Calculated properties

| formula | space group | case | theory | remark | result |
|---|---|---|---|---|---|
| amorphous Ga-Zn-O with Ga:Zn = 1:1 | - | O atom (bonded to 1 Ga and 2 Zn; 2.92 Å from the defect) at an O vacancy holding one H (charge +1; as H on metal; the missing O was bonded to 2 Ga and 1 Zn; nearest metals Zn at 1.9 Å, Ga at 2.0 Å, Ga at 3.1 Å, Zn at 3.3 Å and Zn at 3.5 Å) | HSE06 on r²SCAN geometries | such values missed their lab check; a learned potential made the glass | C_Q(¹⁷O) 4.23 MHz |
| amorphous In-Ga oxide (In:Ga = 1:5) | - | O atom (bonded to 3 Ga at 1.87 to 1.92 Å), defect-free, quenched sample 7 | LAK on r²SCAN geometries | such values missed their lab check; a learned potential made the glass | C_Q(¹⁷O) 5.28 MHz |
| Ru(0001), with a quarter layer of O in hcp hollows (2×2) | - | band of the antisymmetric deformation of CH3 bonded to Si (mixed with the antisymmetric deformation of CH3 bonded to N; umbrella of CH3 bonded to N; 7 modes per cell) at the reacting site after the step SiMe3(NMe2) → SiMe3* + NMe2*, 1.0 nm² cell | rev-vdW-DF2 | not checked against measurements; the product may have lower forms | out-of-plane IR intensity per cell 4.8 km/mol |
| Ru_2 on the (101) surface of α-cristobalite SiO₂ bearing 4.9 Cl atoms per nm² | - | adsorption only, no surface reaction | rev-vdW-DF2 | the same calculation in r2SCAN+rVV10 missed its lab check; rests on an intact structure that is metastable against reacting with the surface; the flat form may be barely stable, or a saddle; its magnetic state differs between methods | heaped or upright minus flat-lying energy difference 0.10 eV |
| wurtzite GaN | P63mc | Mn on Ga's site next to interstitial F, charge +1, spin 1, about Cs symmetry, nucleus: Mn with 1 F at 1.85 Å and 4 N at 1.87 to 1.91 Å, part of the defect and with the most spin | HSE06 | may be spin-contaminated | net spin within the atom's Voronoi cell 2.758 electrons; s contribution to the site's PAW-sphere spin magnetisation 0.024 electrons; p-projected spin magnetization within the atom's PAW sphere -0.008 electrons; integrated d spin density inside the atomic PAW sphere 2.714 electrons |
| gas-phase addition step Mo((CH₃)₃CN)2(N(CH₃)₂)2 + SiH₄ → Mo((CH₃)₃CNH)((CH₃)₃CN)(N(CH₃)₂)2(SiH₃) | - | - | ωB97M-V//ωB97X-D3(BJ) | not checked against measurements | 298 K reaction enthalpy 25.0 kJ mol⁻¹; reaction Gibbs energy ΔrG at 100 °C and 1 bar 90.2 kJ mol⁻¹; reaction Gibbs energy ΔrG at 200 °C and 1 bar 106.6 kJ mol⁻¹; reaction Gibbs energy ΔrG at 300 °C and 1 bar 122.7 kJ mol⁻¹; reaction Gibbs energy ΔrG at 400 °C and 1 bar 138.3 kJ mol⁻¹ |
| dissociation of adsorbed Si₃H₈ into SiH₃SiH₂SiH₂* and H* on Si-terminated TaSi₂(101̄2) bearing 3.9 N(CH₃)₂ per nm² | - | surface cell area 1.53 nm² | harmonic transition-state theory on r²SCAN+rVV10//rev-vdW-DF2 | the same calculation in rev-vdW-DF2 missed its lab check on clean surfaces' barriers; the surface itself rearranges; the layer rearranges into a higher form than its reference, and a lower one may exist; any barrier to entering the layer is left out | log10(reaction probability per collision from the gas) at 300 °C, site blocking by the layer ignored -5.2 |
| aqueous-phase rupture of the Si–O linkage by H2O in aluminum silicate modeled as the cluster Si(OH)₃-OAl(OH)₂(H₂O) | - | associative pathway in pure water, 3 extra explicit H2O | ωB97M-V/C-PCM//B3LYP-D4 | this method missed its lab check; the change with temperature is unreliable; the metal has fewer neighbors than in many solids, so may react far more easily than its film; the metal may hold too few waters; forms with a further bridge, which can be much lower, were left out | log₁₀(k_TST/s⁻¹) per bond (pure H₂O, 80 °C) 1.4; log₁₀(k_TST/s⁻¹) per bond (pure H₂O, 160 °C) 2.8 |
| SiH₂CH₃–NiSi(010) adsorption system (nickel/silicon surface termination, Miller indices in the b < a < c setting) | - | - | rev-vdW-DF2 | this method missed its lab check; a bond is so stretched that an adsorbate may be little more than its pieces; some starts fell apart, so it may be short-lived | E_form (ref. CH₄(g), SiH₄(g), H₂(g)) -0.91 eV |
| amorphous In-Zn oxide (In:Zn = 1:3) | - | O atom (bonded to 1 In and 3 Zn; 3.32 Å from the defect) at interstitial H (charge +1; as a hydroxyl; nearest metals Zn at 2.3 Å, Zn at 2.4 Å, In at 2.7 Å, Zn at 2.9 Å and Zn at 3.2 Å) | r2SCAN | such values missed their lab check; a learned potential made the glass; includes a lasting rearrangement of the glass | C_Q(¹⁷O) -2.44 MHz; EFG tensor asymmetry 0.53 |
| bare Si(111), with adatoms and rest atoms (2×2) | - | N atom (bonded to 2 C and Si, and to Si of the surface) of intact adsorbed SiMe3(NMe2), coverage 0.65 per nm² | r²SCAN ΔSCF on r²SCAN+rVV10 geometries | not checked against measurements; the real surface's full reconstruction is left out | ΔBE(N 1s) vs. N bonded to 2 C and 1 Si in Me3SiNMe2(g) 1.71 eV; initial-state contribution to the N 1s core-level shift relative to N bonded to 2 C and Si in gas-phase SiMe3(NMe2) 3.90 eV; N 1s binding energy shift due to final-state screening (reference: nitrogen attached to 2 C and one Si in an isolated SiMe3(NMe2) molecule) -2.19 eV |
| free-standing (1̄11) slab of monoclinic (P21/c) Hf₀.₅Zr₀.₅O₂ with 6 cation layers | - | Hf and Zr in alternate planes, bare, doped with 1 Ta for Hf and 1 N for O per 44 Å² cell, dopants in the middle layers | r²SCAN on r²SCAN+rVV10 geometries | not checked against measurements | solution energy for uptake of monoclinic TaON and release of monoclinic HfO₂ 0.469 eV per Ta; magnitude of the doping-induced change in the vacuum-level step 0.17 eV |
| monoclinic hafnium oxide | - | (S_O + Ba_Hf) complex, charge -1, spin 1/2, on the O site with 3 Hf at a mean 2.08 Å, about C1 symmetry, nucleus: Hf with 7 O at 2.05 to 2.24 Å and 1 S at 2.71 Å, 2.71 Å from the atom with the most spin | DD-PBE0 on HSE06 geometries | this charge is never the stable one | net spin within the atom's Voronoi cell -0.006 electrons |
| a-InGaZnO (In:Ga:Zn = 3:1:1) | - | O atom (neighbours Zn at 1.91 Å (which has 4 O), Zn at 2.04 Å (5 O), In at 2.11 Å (5 O), In at 2.24 Å (6 O)), quenched sample no. 8, free of defects | HSE06 ΔSCF on r²SCAN geometries | not checked against measurements; a learned potential made the glass | O 1s BE shift vs. mean O BE of the defect-free film -0.35 eV |
| a-InGaZnO (In:Ga:Zn = 1:3:2) | - | O atom (bonded to 1 In, 2 Ga and 1 Zn at 1.98 to 2.14 Å), quenched sample no. 6, free of defects | r²SCAN with semicore states | such values missed their lab check; a learned potential made the glass | C_Q(¹⁷O) -1.16 MHz |
| HfZrO4 | Pc | Rh on Hf's site, net spin 2 μB at charge +1 and 1 μB at charge 0 | HSE06 | - | configuration coordinate displacement ΔQ for the +1/0 transition 2.83 amu^½ Å; max. atomic displacement, +1/0 0.24 Å |
| one S atom on free-standing graphene with a Stone-Wales defect | - | at the transition state for passing through | HSE06-D3(BJ) on r²SCAN+rVV10 geometries | bonds of the sheet break open; the atom heals the defect | largest counter-aligned local moment, magnitude within its PAW sphere 0.42 μB; largest magnitude among the atomic moments, PAW sphere 0.51 μB |
| clean (100) surface of germanium with p(2×2) ordering of buckled dimers | - | C atom (bonded to H, N and C; C-N 1.34 Å, C-C 1.41 Å) of intact adsorbed pyrrole, 0.78 nm⁻² coverage | r²SCAN ΔSCF on r²SCAN+rVV10 geometries | not checked against measurements; less sure, as electrons probably drifted into a level that the hole pulls down | core-level C 1s binding-energy shift (relative to C bonded to H, N and C in gaseous pyrrole) -0.42 eV; final-state (screening) part of the C 1s shift (relative to C bonded to H, N and C in gaseous pyrrole) -2.55 eV |
| CuAl | C2/m | randomly placed N atoms on Cu sites, Cu-site fraction 12%, overall site fraction 6.0/100 | PBEsol | the lattice partly rebuilt itself on relaxing | typical N–N NN distance 3.54 Å; typical nearest-neighbor distance from N to Cu 2.70 Å; typical nearest-neighbor distance from N to Al 1.88 Å; typical Cu–Cu NN distance 2.50 Å; typical nearest-neighbor distance from Cu to Al 2.45 Å; typical Al–Al NN distance 2.79 Å |
| Al₃O₃N with an amorphous structure | - | reaction Al-O + HCl → Al-Cl + H-O of one molecule with one Al-O bond, one reaction site chosen for its low-lying saddle point, scissile bond 1.81 Å, target Al with a first shell of 4 O and 1 N, leaving O shared by 3 Al at 102° and 130° to the scissile bond | r²SCAN on r²SCAN+rVV10 geometries | the same calculation in r2SCAN+rVV10 missed its lab check on reaction energies; a learned potential made the glass; other bonds change too; the search is unsure in glasses with a metal; the molecule falls apart with no barrier; the attacked bond doesn't fully break | ΔE_rxn (vs. free molecule + empty glass, negative = favourable) 1.46 eV |
| cubic yttrium oxide | - | Oᵢ, total magnetic moment 1 μB for q = +1 and 0 μB for q = 0 | HISS + one-dimensional multiphonon theory with HSE06 coupling | the host also self-traps holes; from an extrapolated curve; such values missed their lab check badly, and real capture can be far faster | hole capture cross-section σp at 300 K via direct multiphonon emission, defect charge q = 0 before capture 4e-15 cm² |
| aluminum arsenide (AlAs) | - | Li_Al, Δμi = 0 for all elements, relative to the elemental phases | HSE06 | not checked against measurements | formation energy at the VBM for charge state 0 2.58 eV |
| Ni(CH₂CHCH₂)₂* → Ni(CH₂CHCH₂)* + CH₂CHCH₂* step on a mixed Al/Ni-terminated NiAl(110) slab carrying 10.7 co-adsorbed H per nm² | - | surface cell area 0.94 nm² | r²SCAN+rVV10//rev-vdW-DF2 | the same calculation in rev-vdW-DF2 missed its lab check on clean surfaces' barriers; the layer rearranges into a higher form than its reference, and a lower one may exist | activation energy from the adsorbed reactant 0.08 eV; transition-state energy relative to the gas-phase reactant -0.70 eV; ΔEa,app (covered − clean), with gas-phase reference states 0.17 eV |
| bare Al(111) | - | ordered monolayer of the alcohol C10H5F17O (R-OH → RO* + ½ H2, R = 1H,1H,2H,2H-perfluorodecyl), 2.42 molecules per nm², 1 per cell | r²SCAN+rVV10 on rev-vdW-DF2 geometries | not checked against measurements; a thicker slab binds a little more weakly | SAM formation energy per molecule vs the unfunctionalized surface and gas-phase precursor (negative if exothermic) -1.94 eV |
| gaseous SiMe3(NHMe) | - | name: trimethyl(methylamino)silane | binary-encounter-Bethe (BEB) theory on G0W0 levels//ωB97X-D3(BJ) | not checked against measurements | electron-impact ionization rate constant (Maxwellian EEDF, Te = 2 eV) 4.5e-16 m³/s; electron-impact ionization rate constant (Maxwellian EEDF, Te = 3 eV) 3.7e-15 m³/s; electron-impact ionization rate constant (Maxwellian EEDF, Te = 5 eV) 2.5e-14 m³/s; electron-impact ionization rate constant (Maxwellian EEDF, Te = 10 eV) 1.3e-13 m³/s |
| MgSiO₃ with an amorphous structure | - | reaction Si-O + H2 → Si-H + H-O of one molecule with one Si-O bond, at a representative 1.68 Å Si–O bond, with the attacked Si coordinated by 4 O, and the leaving O by 2 Si and 1 Mg at 90° and 154° to that bond | rev-vdW-DF2 on r²SCAN+rVV10 geometries | barely checked against measurements; a learned potential made the glass; probably about 0.2 eV too low, to judge by coupled cluster on molecules; the search is unsure in glasses with a metal | saddle-point energy (isolated molecule + pristine glass taken as zero) 2.41 eV; barrier to reaction from the molecule's energetically most favourable state beside the bond 2.44 eV |
| iridium (Ir) | Fm3̄m | O-S pair (O off-centre on a vacant Ir site and S off-centre on a vacant Ir site), 108-atom supercell, d(O–S) = 3.86 Å, site separation 3.85 Å, no common host neighbours, O coordinated by 3 Ir, S by 4 Ir | r2SCAN | - | shortest S-Ir interatomic distance 2.31 Å; S off-site displacement 0.73 Å |
| molybdenum (Mo) | Im3̄m | ordered alloy with Fe on 1 of 16 Mo sites, uncharged Mo₁₅Fe ordered cell, symmetry Pm-3m, pulled along [100] under uniaxial stress | RPBE | - | true stress at 12.5% elongation 24.2 GPa; true stress at 13.8% elongation 23.5 GPa; true stress at 15% elongation 22.1 GPa |
| Ag_3 cluster on clean Si-Co-Si-trilayer-terminated CoSi₂(111) | - | lowest total energy among the structures sampled, no cluster-surface reaction | r²SCAN+rVV10 | this method missed its lab check | island binding energy per atom with respect to well-separated adatoms (> 0 if bound) -0.34 eV; adatom detachment energy (one atom, final state an isolated adatom) -0.42 eV; energy per atom relative to the bulk metal 0.07 eV; cohesive energy per atom of the adsorbed cluster, including its bonding to the surface, vs. free atoms (positive = bound) 3.10 eV |
| amorphous In2O3 | - | O atom (bonded to 4 In; 3.56 Å from the defect) at an O vacancy (charge +2; the missing O was bonded to 4 In; nearest metals In at 2.5 Å, In at 2.5 Å, In at 2.5 Å, In at 2.7 Å and In at 3.5 Å) | LAK on r²SCAN geometries | such values missed their lab check; a learned potential made the glass | C_Q(¹⁷O) -3.04 MHz |
| β-Si₃N₄ (0001) facet functionalized with OH at 6.0/nm² and NH at 6.0/nm² | - | F atom (bonded to W; one of 5 alike) of intact adsorbed WF6, 0.67 nm⁻² coverage | r²SCAN ΔSCF on r²SCAN+rVV10 geometries | not checked against measurements; the surface is metastable, as it has a lower form; a bond of the surface opens | ΔBE_initial(F 1s) vs. F bonded to W in WF₆(g) -1.41 eV |
| P_In defect near the interface between Al₂O₃ and In-terminated InP(001) | - | 8.6 Å into the InP from interface 2, the lower cation-terminated (001) face of InP against Al2O3, at a site bonded to 4 P | TASK | one site in one model; shallow levels aren't counted; a stable charge may be missing | equilibrium charge state with EF = E_VBM of InP 1 e; stable charge q at the InP conduction-band edge Fermi level position -1 e |